Calculated properties

Task: estimate the DFT (r2SCAN) result for RhAuGa4 (Imma).
Answer: electric field gradient (EFG) Vzz at gold nuclei -11.6 ×10²¹ V/m², Au-site field-gradient asymmetry parameter 0.06, Au quadrupolar coupling magnitude 153 MHz and max. NQR freq. (Au) 76.4 MHz

Task: estimate the DFT (r2SCAN) result for SmPuN2Br (P2_1/m, no. 11) (remark: 4f levels left out).
Answer: formation energy per atom including spin-orbit coupling -1.783 eV per atom

Task: estimate the DFT (r2SCAN) result for MoPd9Au2 (P4/mmm, no. 123).
Answer: electric field gradient (EFG) Vzz at gold nuclei 2.86 ×10²¹ V/m² and Au-site field-gradient asymmetry parameter 0.00

Q: What does r²SCAN + SOC give for holes in Zn2MoO4(TeO3) (P21) (remark: The holes are so heavy that they may hop rather than move in bands, which the calculation assumes)?
A: The peak τ-scaled power factor σS²/τ at 300 K is 10 ×10¹⁰ W/(m K² s), the peak τ-scaled power factor σS²/τ at 600 K is 11 ×10¹⁰ W/(m K² s) and the peak τ-scaled power factor σS²/τ at 900 K is 11 ×10¹⁰ W/(m K² s).

Task: estimate the r²SCAN+rVV10 result for SiC2N4(110) on Cu3NbSe4(110).
Answer: d_min (film–substrate) 1.94 angstrom

Task: estimate the r²SCAN+U+rVV10 result for K2EuCuCl6 (P-1).
Answer: average QTAIM charge of K 0.88 e, average QTAIM charge of Eu 1.83 e, average QTAIM charge of Cu 0.88 e and average QTAIM charge of Cl -0.75 e

Q: What does r²SCAN with HSE06 band edges give for a W-on-Nb substitution (WNb) in monoclinic double perovskite Sr2InNbO6?
A: The E_ZPL (hole capture, initial charge 0) is 4.21 eV, the reorganization energy for hole capture by the q = 0 defect is 0.99 eV, the mean phonon energy of the q → q + 1 hole-capture transition with q = 0 is 81 meV, the peak emission energy Eem for hole capture at charge 0 (if radiative) is 3.22 eV and the emission FWHM at 300 K for hole capture in charge state 0 is 0.70 eV.

Task: estimate the r²SCAN + SOC result for Ca4SbPO (I4mm, no. 107).
Answer: undoped Seebeck coefficient α at 600 K (scattering rate ∝ DOS) -771 uV/K

Task: estimate the r²SCAN+rVV10 shifted to the HSE06 gap result for Cs2AmCl6 (I4/mmm).
Answer: refractive index along the c axis at 589 nm 1.49

Q: What does r²SCAN + SOC give for electron carriers in CdS (P6_3mc, no. 186)?
A: The absolute Seebeck coefficient S(T = 300 K) at doping level N = 1e+20 cm⁻³ is -26 uV/K.

Task: estimate the r²SCAN with HSE06 band edges result for a Nb vacancy defect (VNb) in double perovskite Ba2TmNbO6 (at the defect's most favorable μ limit).
Answer: energy of formation for net charge +3 with the electron chemical potential at the VBM 1.83 eV, energy of formation for net charge +2 with the electron chemical potential at the VBM 3.50 eV, energy of formation for net charge +1 with the electron chemical potential at the VBM 5.16 eV and energy of formation for net charge -1 with the electron chemical potential at the VBM 8.00 eV

Task: estimate the DFT (r2SCAN) result for SrIrPdGa2 (P4/nmm, no. 129).
Answer: electric field gradient (EFG) Vzz at iridium nuclei -10.1 ×10²¹ V/m² and Ir-site field-gradient asymmetry parameter 0.00

Task: estimate the DFT (r2SCAN) result for Ca2AuZn2P3 (P6_3/mmc, no. 194).
Answer: electric field gradient (EFG) Vzz at gold nuclei 59.5 ×10²¹ V/m² and Au-site field-gradient asymmetry parameter 0.00

Q: What does r²SCAN+rVV10 with HSE06 band edges give for a Pd(110) contact to 1L-BiOI (remark: this method failed a lab check: a barrier's change between two contacts, against spectra)?
A: The Schottky barrier to the conduction band is -0.287 eV.

Task: estimate the DFT (r2SCAN) result for NiPtAl2 (P4/mmm, no. 123).
Answer: electric field gradient (EFG) Vzz at platinum nuclei 12.4 ×10²¹ V/m² and Pt-site field-gradient asymmetry parameter 0.00

Q: What does DFT (r2SCAN) give for LiAlB2O5 (C2/c) (at 300 K)?
A: The four-phonon scattering as a percentage of all scattering of heat-carrying phonons is 8 and the Wigner coherence term as a percentage of total κL is 18.

Q: What does r²SCAN + SOC give for Fe3Ni3Pt2 (Pmmm)?
A: The Pt orbital moment for magnetization along the c axis is 0.092 μ_B and the mL(Pt) with spins along the a direction is 0.086 μ_B.

Task: estimate the HSE06 + SOC result for electron carriers in LaTe2 (Pma2, no. 28).
Answer: absolute Seebeck coefficient S(T = 600 K) at doping level N = 1e+20 cm⁻³ -11 uV/K and absolute Seebeck coefficient S(T = 600 K) at doping level N = 1e+21 cm⁻³ -58 uV/K

Task: estimate the DFT (r2SCAN) result for Ir-193 Moessbauer spectrometry of Ni3IrGe2 (Pmc2_1, no. 26).
Answer: quadrupolar splitting for Ir -0.92 mm/s, electric field gradient (EFG) Vzz at iridium nuclei -5.90 ×10²¹ V/m² and Ir-site field-gradient asymmetry parameter 0.30

Task: estimate the r²SCAN+U result for SrCrAsO6 (P312).
Answer: rms atomic displacement of strontium per Cartesian direction at 0 K 0.043 angstrom, rms atomic displacement of chromium per Cartesian direction at 0 K 0.038 angstrom, rms atomic displacement of arsenic per Cartesian direction at 0 K 0.036 angstrom and rms atomic displacement of oxygen per Cartesian direction at 0 K 0.056 angstrom

Q: What does r²SCAN+rVV10 with HSE06 band edges give for a Ti-on-vanadium substitution (Ti_V) in V2O5 (C2/m, no. 12)?
A: The (2+/+) defect level below the bottom of the conduction band is 1.95 eV.

Task: estimate the r²SCAN+rVV10 shifted to the HSE06 gap result for Cs2In3Cl5 (C2/m, no. 12).
Answer: direct absorption edge (α = 10 μm⁻¹) 2.90 eV

Task: estimate the r²SCAN+rVV10 result for Sr6IrAu (C2/m, no. 12).
Answer: Au quadrupolar coupling magnitude 79.8 MHz and max. NQR freq. (Au) 40.3 MHz

Q: What does r²SCAN + SOC give for LiCrHfSe4 (P2/m, no. 10)?
A: The μ_orb of Cr (spins ∥ [0.96 0 1]) is 0.009 μ_B and the m_orb(Cr) for M ∥ b is 0.007 μ_B.

Q: What does r²SCAN + SOC give for electron carriers in ZnS (P3m1, no. 156)?
A: The absolute Seebeck coefficient S(T = 600 K) at doping level N = 1e+18 cm⁻³ is -374 uV/K, the absolute Seebeck coefficient S(T = 600 K) at doping level N = 1e+19 cm⁻³ is -186 uV/K and the absolute Seebeck coefficient S(T = 600 K) at doping level N = 1e+20 cm⁻³ is -62 uV/K.

Q: What does r²SCAN + SOC give for p-type carriers in Sr2ZnO3 (Pnma, no. 62)?
A: The peak τ-scaled power factor σS²/τ at 300 K is 10 ×10¹⁰ W/(m K² s) and the peak τ-scaled power factor σS²/τ at 600 K is 19 ×10¹⁰ W/(m K² s).

Task: estimate the r²SCAN + SOC result for TiCoPt (Cmcm, no. 63).
Answer: m_orb(Ti) for M ∥ b -0.029 μ_B, m_orb(Pt) for M ∥ b 0.025 μ_B, mL(Ti) with spins along the a direction 0.002 μ_B and mL(Co) with spins along the a direction 0.051 μ_B

Task: estimate the GW (G₀W₀@HSE06) result for RuGa2 (Fddd, no. 70).
Answer: calculated Eg 0.6 eV
In the lab, it shows a band gap of 0.42 eV (thermal gap).

Task: estimate the r²SCAN+rVV10 result for Y3InO (P-1).
Answer: density of states at the Fermi energy 0.33 per eV per atom and γ_band 3.90 mJ/(mol K²)

Q: What does HSE06 + SOC give for electron carriers in Heusler LiAg2In?
A: The absolute Seebeck coefficient S(T = 600 K) at doping level N = 1e+18 cm⁻³ is 1 uV/K, the absolute Seebeck coefficient S(T = 600 K) at doping level N = 1e+19 cm⁻³ is 1 uV/K, the absolute Seebeck coefficient S(T = 600 K) at doping level N = 1e+20 cm⁻³ is 1 uV/K and the absolute Seebeck coefficient S(T = 600 K) at doping level N = 1e+21 cm⁻³ is 1 uV/K.

Task: estimate the r²SCAN+rVV10 with HSE06 band edges result for the LaZn(110)/rhombohedral GeTe(11-20) contact (remark: this method failed a lab check: a barrier's change between two metals on one substrate).
Answer: Schottky barrier to the valence band 0.26 eV

Q: What does r²SCAN with HSE06 band edges give for a Ti-on-Nb substitution (TiNb) in Sr4AlNbO8 (P2_1/c, no. 14) (at the defect's most favorable μ limit)?
A: The defect formation energy at mid-gap is -0.14 eV.